Calculated properties

With r2SCAN+rVV10, we obtain for BaZnNiGa intermetallic in R3m a cell volume per atom of 22.5 Å³ per atom.
Calculations on SiCN2 in Pmn2_1 with DFT-PBEsol yield an effective mass of electrons of 0.63 m0.
Calculations on CuAu-ordered In0.5Ga0.5P in P-4m2 with BEEF-vdW yield a ΔH_mix relative to InP (F-43m) and GaP (F-43m) of 26.44 meV atom⁻¹.
With DFT-PBEsol, we obtain for GaIn2P2As in C2 a ΔEf of -0.25 eV atom⁻¹.
With EAM (force field), we obtain for AgAl4 in R-3m (-2% uniaxial strain along [11-20]) a minimum optical phonon frequency ω_min at the Γ point (imaginary modes negative) of 54.06 cm^-1.
Calculations on C15 Laves phase V2Ta (-1% uniaxial strain along [110]) with r2SCAN+SOC yield a DOS within ~0.2 eV of EF of 1.319 states/eV per atom, a strain energy of 0.470 meV atom⁻¹ and a uniaxial stress σ (positive in tension) of -1.060 GPa.
With DFT-r2SCAN, we obtain for Ni5AuSn6 intermetallic in R-3 (at 8 GPa) a unit-cell parameter a of 6.821 Å, a lattice parameter c of 15.08 Å, a density ρ of 9.859 g/cc, a mean nearest-neighbour (NN) spacing of 2.509 Å, a shortest Ni–neighbor distance in the first coordination shell of 2.499 Å and a maximum first-shell Ni–neighbour separation r_max of 2.683 Å.
With DFT-HSE06, we obtain for CrAl in Cmcm (remark: doubtful: it relaxed to a cell whose proportions differ from the given one's by over 8%) a cell volume per atom of 16.7 Å³ per atom.
Calculations on ordered Ti3In0.5Ga0.5 in P-6m2 with DFT-PBEsol yield an elastic constant C33 of 238.9 GPa, an elastic constant C44 of 46.75 GPa, a ν (Hill average) of 0.318, an aggregate compressional wave velocity VP of 5.683 km/s, a transverse elastic wave velocity in the polycrystal of 2.936 km/s and a θD^el of 383.5 K.
With MACE-MPA-0 (machine-learned potential), we obtain for Ga2AlP2Bi in Imm2 (remark: without LO-TO splitting) a top zone-centre optical mode of 396 cm^-1.
With DFT-PBEsol, we obtain for Mg2Y3Al intermetallic in P-3m1 (on the lattice of Mg2Y3In) an ab-plane electron-phonon resistivity at 300 K of 51.77 uOhm cm, a phonon-limited resistivity along the c axis at 300 K of 53.14 uOhm cm, a dimensionless electron–phonon coupling λel-ph of 0.368 and an electronic mean free path at T = 300 K of 3.487 nm.
With DFT-PBEsol, we obtain for LiTaRuPb intermetallic in F-43m a directionally averaged hole effective mass (harmonic mean) of 0.605 m0, a Hill-averaged shear modulus GH of 62.43 GPa, a VRH Young's modulus of 166.0 GPa, an elastic constant C11 of 221.4 GPa and an elastic constant C12 of 132.6 GPa.
With DFT-HSE06, we obtain for Ga5N3Sb2 in R3m a DOS within ~0.2 eV of EF of 0.172 states/eV per atom.
With DFT-r2SCAN, we obtain for Al2InNSb2 in Cm (remark: without LO-TO splitting) a top zone-centre optical mode of 838 cm^-1.
With MACE-MPA-0 (machine-learned potential), we obtain for A15 V3Si in Pm-3n (+1.6% uniaxial strain along [111], other dimensions held) a minimum optical phonon frequency ω_min at the Γ point (imaginary modes negative) of 104.0 cm^-1.
Calculations on Ti3WCN in Imm2 with DFT-PBEsol yield a bulk modulus K of 207 GPa.
With DFT-HSE06, we obtain for titanium selenide (Ti3Se2) in I4/mmm (on the lattice of Hf3Se2) a calculated E_gap of 0.00 eV.
With vdW-DF3-opt2, we obtain for AlGaCdSeS2Te in P1 a cell volume per atom of 25.6 Å³ per atom.
Calculations on indium gallium phosphide (InGa2P3) in Cmc2_1 (+2.4% biaxial strain in the (100) plane) with DFT-r2SCAN (remark: doubtful) yield an orientationally averaged electronic relative permittivity εr,∞ of 9.619 and a long-wavelength refractive index n∞ averaged over polarisation directions of 3.102.
With WC, we obtain for sodium gold telluride (Na3AuTe2) in R-3c a cell volume per atom of 30.9 Å³ per atom.
With DFT-r2SCAN, we obtain for Sn2Ge5Pb in R3m a DOS within ~0.2 eV of EF of 0.114 states/eV per atom, a Hill-averaged shear modulus GH of 29.60 GPa, a VRH Young's modulus of 74.46 GPa, an elastic constant C11 of 91.54 GPa, an elastic constant C12 of 32.37 GPa and an elastic constant C13 of 26.55 GPa.
With MACE-MPA-0 (machine-learned potential), we obtain for praseodymium yttrium oxide (PrYO2) in R-3m a minimum optical phonon frequency ω_min at the Γ point (imaginary modes negative) of 87.44 cm^-1.
Calculations on BeTa in Cmcm (on the lattice of BeZr) with DFT-HSE06 yield a DOS within ~0.2 eV of EF of 0.538 states/eV per atom and a Fermi velocity averaged over the Fermi surface of 5.740 10⁵ m/s.
Calculations on Sr2RuGa intermetallic in R3m (-0.75% biaxial strain in the (0001) plane) with DFT-PBEsol yield a DOS within ~0.2 eV of EF of 0.823 states/eV per atom, a Fermi velocity averaged over the Fermi surface of 3.555 10⁵ m/s, a strain energy of 1.250 meV atom⁻¹ and a mean in-plane normal stress in the tension-positive convention of -0.869 GPa.